First-principles data

Task: estimate the DFT-r2SCAN result for Ga2PtZr (space group Cmcm, No. 63).
Answer: states at the Fermi level 0.33 per eV per atom

Q: What does DFT-r2SCAN give for ZrSiSe (space group P4/nmm, No. 129)?
A: The states at the Fermi level is 0.083 per eV per atom.